* monoclinic HfO2 (P2_1/c, monoclinic), La–vacancy defect pair (LaHf–VO), O sublattice position coordinated by 3 Hf atoms, mean separation 2.08 Å, total spin magnetization 0 μB (charge state +1), 1 μB (charge state 0): DD-r²SCAN (remark: such values missed their lab check) reorganization energy in charge state +1, from the optimized geometry of charge state 0 1.27 eV, dimensionless Huang–Rhys coupling constant S for the defect relaxing in charge state +1 from its charge 0 geometry 41, accepting-mode phonon energy ħΩ for charge state +1, along the +1/0 configuration coordinate 26 meV, reorganization energy in charge state 0, from the optimized geometry of charge state +1 1.32 eV, dimensionless Huang–Rhys coupling constant S for the defect relaxing in charge state 0 from its charge +1 geometry 39, accepting-mode phonon energy ħΩ for charge state 0, along the +1/0 configuration coordinate 29 meV